Calculated properties

amorphous Ga-Zn oxide (Ga:Zn = 1:5), Zn atom (bonded to 5 O; 3.64 Å from the defect) at interstitial H (charge -1; as a hydroxyl; nearest metals Zn at 2.5 Å, Zn at 2.5 Å, Zn at 3.3 Å, Zn at 3.4 Å and Zn at 3.6 Å) | r2SCAN (remark: not checked against measurements; a learned potential made the glass; it may ionize in a larger cell; metals trap two of the electrons, and in HSE06 such forms are almost never as stable as charge +1; without the cell's charged background, about 0.2 eV higher per unit of positive charge; with the core hole its sign may differ) | initial-state contribution to the Zn 1s binding energy shift from the average over Zn atoms in the defect-free film: 0.29 eV | Zn 1s binding energy shift in the initial-state approximation, relative to the same atom without the defect: 0.01 eV
amorphous Ga-Zn oxide (Ga:Zn = 5:1), Zn atom (bonded to 5 O; 3.92 Å from the defect) at an O vacancy holding two H (charge 0; as two H on metals; the missing O was bonded to 3 Ga; nearest metals Ga at 1.9 Å, Ga at 2.1 Å, Ga at 2.6 Å, Ga at 3.0 Å and Ga at 3.4 Å) | r2SCAN (remark: not checked against measurements; a learned potential made the glass; with the core hole its sign may differ) | initial-state contribution to the Zn 1s binding energy shift from the average over Zn atoms in the defect-free film: -0.35 eV | Zn 1s binding energy shift in the initial-state approximation, relative to the same atom without the defect: -0.12 eV
amorphous In-Zn oxide (In:Zn = 1:5), Zn atom (bonded to 4 O; 3.93 Å from the defect) at interstitial H (charge -1; as H on metal; nearest metals Zn at 1.7 Å, Zn at 1.7 Å, Zn at 1.9 Å, Zn at 3.1 Å and Zn at 3.2 Å) | r2SCAN (remark: not checked against measurements; a learned potential made the glass; usually not the lowest form at this charge; without the cell's charged background, about 0.2 eV higher per unit of positive charge; with the core hole its sign may differ) | initial-state contribution to the Zn 1s binding energy shift from the average over Zn atoms in the defect-free film: 0.38 eV | Zn 1s binding energy shift in the initial-state approximation, relative to the same atom without the defect: 0.14 eV
amorphous phase of In-Ga-Zn-O with 1:1:2 cation stoichiometry, Zn atom (with a share of the trapped electrons; neighbours O at 1.93, 1.95 and 1.98 Å; nearest metal Ga at 2.47 Å; 1.49 Å from the defect) at an O vacancy (charge 0; the missing O was bonded to 2 Ga and 1 Zn; nearest metals Zn at 1.5 Å, Ga at 1.8 Å, Ga at 2.1 Å, Zn at 3.1 Å and Zn at 3.3 Å) | r2SCAN (remark: not checked against measurements; a learned potential made the glass; includes a lasting rearrangement of the glass; with the core hole its sign may differ) | initial-state contribution to the Zn 1s binding energy shift from the average over Zn atoms in the defect-free film: 0.19 eV | Zn 1s binding energy shift in the initial-state approximation, relative to the same atom without the defect: 0.63 eV
amorphous oxide of Ga and Zn in the atomic ratio 2:1, Zn atom (neighbours O at 1.87, 1.98, 1.99 and 2.10 Å; nearest metal Ga at 2.77 Å), defect-free, quenched sample 7 | r2SCAN (remark: not checked against measurements; a learned potential made the glass) | initial-state contribution to the Zn 1s binding energy shift from the average over Zn atoms in the defect-free film: 0.43 eV
low-density non-crystalline InGaZnO4 (mass density 5.24 g/cm³), Zn atom (bonded to 4 O; 2.96 Å from the defect) at an O vacancy holding one H (charge -1; as H on metal; the missing O was bonded to 1 In, 1 Ga and 1 Zn; nearest metals Ga at 1.5 Å, Zn at 1.7 Å, In at 2.3 Å, Zn at 3.0 Å and Zn at 3.3 Å) | r2SCAN (remark: not checked against measurements; a learned potential made the glass; it may ionize in a larger cell; metals trap two of the electrons, and in HSE06 such forms are almost never as stable as charge +1; without the cell's charged background, about 0.2 eV higher per unit of positive charge; with the core hole its sign may differ) | initial-state contribution to the Zn 1s binding energy shift from the average over Zn atoms in the defect-free film: 0.12 eV | Zn 1s binding energy shift in the initial-state approximation, relative to the same atom without the defect: -0.14 eV
amorphous phase of In-Ga-Zn-O with 2:1:3 cation stoichiometry, Zn atom (bonded to 4 O; 3.35 Å from the defect) at an O vacancy holding two H (charge +2; as one H on metal and a hydroxyl; the missing O was bonded to 4 In; nearest metals In at 2.2 Å, In at 2.2 Å, In at 2.5 Å, Zn at 3.0 Å and In at 3.1 Å) | r2SCAN (remark: not checked against measurements; a learned potential made the glass; includes a lasting rearrangement of the glass; without the cell's charged background, about 0.2 eV higher per unit of positive charge; with the core hole its sign may differ) | initial-state contribution to the Zn 1s binding energy shift from the average over Zn atoms in the defect-free film: 0.07 eV | Zn 1s binding energy shift in the initial-state approximation, relative to the same atom without the defect: 0.07 eV
amorphous oxide of In and Zn in the atomic ratio 1:3, Zn atom (bonded to 4 O; 3.00 Å from the defect) at an O vacancy holding two H (charge 0; as two H on metals; the missing O was bonded to 3 In and 1 Zn; nearest metals In at 1.7 Å, Zn at 2.3 Å, In at 2.4 Å, In at 2.7 Å and In at 3.6 Å) | r2SCAN (remark: not checked against measurements; a learned potential made the glass; with the core hole its sign may differ) | initial-state contribution to the Zn 1s binding energy shift from the average over Zn atoms in the defect-free film: -0.04 eV | Zn 1s binding energy shift in the initial-state approximation, relative to the same atom without the defect: 0.02 eV
amorphous Ga-Zn oxide (Ga:Zn = 1:1), Zn atom (bonded to 4 O; 3.07 Å from the defect) at an O vacancy (charge 0; the missing O was bonded to 2 Ga and 1 Zn; nearest metals Ga at 1.4 Å, Zn at 1.8 Å, Ga at 2.0 Å, Zn at 3.1 Å and Zn at 3.2 Å) | r2SCAN (remark: not checked against measurements; a learned potential made the glass; with the core hole its sign may differ) | initial-state contribution to the Zn 1s binding energy shift from the average over Zn atoms in the defect-free film: 0.16 eV | Zn 1s binding energy shift in the initial-state approximation, relative to the same atom without the defect: 0.36 eV
amorphous oxide of Ga and Zn in the atomic ratio 1:2, Zn atom (with a share of the trapped electrons; neighbours O at 1.97, 2.02 and 2.18 Å; nearest metal Zn at 2.45 Å; 1.6 Å from the defect) at an O vacancy with one H 3.9 Å away (charge -1; as H on metal; the missing O was bonded to 1 Ga and 3 Zn; the metals nearest to the vacant site are Zn at 1.5 Å, Zn at 1.6 Å, Zn at 1.8 Å, Zn at 2.0 Å and Zn at 3.3 Å) | r2SCAN (remark: not checked against measurements; a learned potential made the glass; metals trap two of the electrons, and in HSE06 such forms are almost never as stable as charge +1; without the cell's charged background, about 0.2 eV higher per unit of positive charge; with the core hole its sign may differ) | initial-state contribution to the Zn 1s binding energy shift from the average over Zn atoms in the defect-free film: 0.90 eV | Zn 1s binding energy shift in the initial-state approximation, relative to the same atom without the defect: 1.06 eV
amorphous oxide of In and Zn in the atomic ratio 1:2, Zn atom (bonded to 4 O; 2.49 Å from the defect) at an O vacancy holding two H (charge +2; as one H on metal and a hydroxyl; the missing O was bonded to 1 In and 3 Zn; nearest metals Zn at 1.7 Å, In at 1.9 Å, Zn at 2.2 Å, Zn at 2.7 Å and In at 3.3 Å) | r2SCAN (remark: not checked against measurements; a learned potential made the glass; without the cell's charged background, about 0.2 eV higher per unit of positive charge; with the core hole its sign may differ) | initial-state contribution to the Zn 1s binding energy shift from the average over Zn atoms in the defect-free film: 0.06 eV | Zn 1s binding energy shift in the initial-state approximation, relative to the same atom without the defect: 0.41 eV
amorphous phase of In-Ga-Zn-O with 2:3:1 cation stoichiometry, Zn atom (bonded to 4 O; 2.58 Å from the defect) at an O vacancy with one H 5.5 Å away (charge +1; as H on metal; the missing O was bonded to 1 In and 2 Ga; the metals nearest to the vacant site are Ga at 1.8 Å, Ga at 2.1 Å, In at 2.3 Å, Ga at 2.8 Å and Ga at 3.3 Å) | r2SCAN (remark: not checked against measurements; a learned potential made the glass; without the cell's charged background, about 0.2 eV higher per unit of positive charge; with the core hole its sign may differ) | initial-state contribution to the Zn 1s binding energy shift from the average over Zn atoms in the defect-free film: 0.32 eV | Zn 1s binding energy shift in the initial-state approximation, relative to the same atom without the defect: 0.18 eV
amorphous phase of In-Ga-Zn-O with 1:3:6 cation stoichiometry, Zn atom (bonded to 4 O and 1 H; to 4 O without the defect; 1.88 Å from the defect) at interstitial H (charge -1; as H on metal; nearest metals Zn at 1.6 Å, Zn at 1.9 Å, Zn at 2.7 Å, Ga at 2.9 Å and Zn at 3.3 Å) | r2SCAN (remark: not checked against measurements; a learned potential made the glass; usually not the lowest form at this charge; includes a lasting rearrangement of the glass; without the cell's charged background, about 0.2 eV higher per unit of positive charge; with the core hole its sign may differ) | initial-state contribution to the Zn 1s binding energy shift from the average over Zn atoms in the defect-free film: 0.10 eV | Zn 1s binding energy shift in the initial-state approximation, relative to the same atom without the defect: -0.13 eV
amorphous In-Ga-Zn oxide (In:Ga:Zn = 1:1:4), Zn atom (bonded to 4 O; 3.71 Å from the defect) at an O vacancy with one H 3.6 Å away (charge -1; as H on metal; the missing O was bonded to 2 In and 2 Zn; the metals nearest to the vacant site are In at 1.8 Å, In at 2.1 Å, Zn at 2.3 Å, Zn at 2.4 Å and In at 3.5 Å) | r2SCAN (remark: not checked against measurements; a learned potential made the glass; it may ionize in a larger cell; metals trap two of the electrons, and in HSE06 such forms are almost never as stable as charge +1; without the cell's charged background, about 0.2 eV higher per unit of positive charge; with the core hole its sign may differ) | initial-state contribution to the Zn 1s binding energy shift from the average over Zn atoms in the defect-free film: 0.01 eV | Zn 1s binding energy shift in the initial-state approximation, relative to the same atom without the defect: 0.17 eV
amorphous In-Zn oxide (In:Zn = 1:1), Zn atom (bonded to 4 O; 3.41 Å from the defect) at interstitial H (charge -1; as H on metal; nearest metals Zn at 1.6 Å, In at 2.0 Å, In at 2.7 Å, Zn at 2.7 Å and Zn at 2.8 Å) | r2SCAN (remark: not checked against measurements; a learned potential made the glass; usually not the lowest form at this charge; includes a lasting rearrangement of the glass; without the cell's charged background, about 0.2 eV higher per unit of positive charge; with the core hole its sign may differ) | initial-state contribution to the Zn 1s binding energy shift from the average over Zn atoms in the defect-free film: -0.11 eV | Zn 1s binding energy shift in the initial-state approximation, relative to the same atom without the defect: 0.04 eV
amorphous In-Ga-Zn oxide (In:Ga:Zn = 3:1:1), Zn atom (with a share of the trapped electrons; neighbours O at 1.95 and 2.04 Å; H at 1.68 Å; nearest metal In at 2.57 Å; 1.68 Å from the defect) at an O vacancy holding one H (charge -1; as H on metal; the missing O was bonded to 2 In and 2 Zn; nearest metals Zn at 1.7 Å, Zn at 1.9 Å, In at 2.4 Å, Zn at 2.5 Å and Ga at 3.2 Å) | r2SCAN (remark: not checked against measurements; a learned potential made the glass; it may ionize in a larger cell; metals trap two of the electrons, and in HSE06 such forms are almost never as stable as charge +1; includes a lasting rearrangement of the glass; without the cell's charged background, about 0.2 eV higher per unit of positive charge; with the core hole its sign may differ) | initial-state contribution to the Zn 1s binding energy shift from the average over Zn atoms in the defect-free film: 1.13 eV | Zn 1s binding energy shift in the initial-state approximation, relative to the same atom without the defect: 1.12 eV